Calculated properties

[optB86b-vdW] CoAuSn4, (10-10)-oriented film, parent-cubic {211} orientation, with a thickness of about 8 Å: WF = 4.51 eV
[HSE06] Ti2NbSn(110) (Ama2, No. 40), 8.5 Å thick: WF = 3.80 eV
[HISS] Hf5Ru4Co(101) (P4/mmm, No. 123), 6.3 Å thick: WF = 3.48 eV
[HSE06] Pd2Cu2Sn(110) (C2/m, No. 12), 10.1 Å thick: WF = 4.37 eV
[WC] La2Ni3Si2(001) (C2/m, No. 12), 11.9 Å thick: WF = 3.02 eV
[HSEsol+SOC] NbSn2S6, Sb substituting for Sn in a sheet, 1 in 8 (remark: doubtful): WF = 6.17 eV
[PBEsol] BeHfSi(11-20) (P63/mmc, No. 194), 3.7 Å thick: WF = 4.36 eV
[PBEsol] ZrAuCu, (100)-oriented film, ca. 8 Å thick, outermost gold exchanged for silver: WF = 4.01 eV
[r2SCAN+rVV10] MnPSe4 (C2/m, No. 12), 2D sheet, 2 layers thick: WF = 5.37 eV
[r2SCAN+rVV10] TaMn4Al3 (P4/mmm), (110) surface, 8.5 Å film: WF = 4.70 eV
[r2SCAN] Nb2BAs (P63/mmc), (11-20) surface, 5.0 Å film: WF = 4.18 eV
[HSE06] Ca2LaZn3 (P4/mmm), (110) surface, 10.2 Å film: WF = 2.96 eV
[PBEsol] Mg3RhAl3Si2(10-10) (P-62m, No. 189), 17.4 Å thick: WF = 3.95 eV
[PBEsol] V3W6Cr2 (C2/m), (110) surface, 4.2 Å film: WF = 4.67 eV
[r2SCAN+D3(BJ)] Ru3RhAl4(100) (I4/mmm, No. 139), 4.2 Å thick: WF = 4.75 eV
[HSE06] SrCa2In2Ge(010) (Cmcm, No. 63), 17.5 Å thick: WF = 2.77 eV
[TASK] gallium antimonide (GaSb) (R-3m, No. 166), (10-11) surface plane, 11.1 Å thick: WF = 4.46 eV; vs observed: GaSb (zincblende, F-43m): work function 4.76 eV
[PBEsol] NiCu2Al2, (010) film, about 7 Å thick ({001} on the underlying tetragonal axes), with In for the outermost Al: WF = 4.46 eV
[HISS] Ta5Fe (P4/mmm), (110) surface, 9.0 Å film: WF = 4.77 eV
[r2SCAN+D4] Li4CuNBr2 (Immm), (100) surface, 9.1 Å film: WF = 3.18 eV
[LDA] Ca2AuGa(110) (P4/mmm, No. 123), 5.0 Å thick: WF = 2.32 eV
[PBEsol] CrAl2, (001)-oriented film, ca. 12 Å thick, outermost aluminum exchanged for magnesium: WF = 3.99 eV
[HISS] Fe3Pt2Ni (P4/mmm), (110) surface, 11.2 Å film: WF = 4.63 eV
[r2SCAN+D3(BJ)] TaMo3S4Se4 (Pm, No. 6), 2D sheet, 1 layer thick (remark: doubtful): WF = 5.57 eV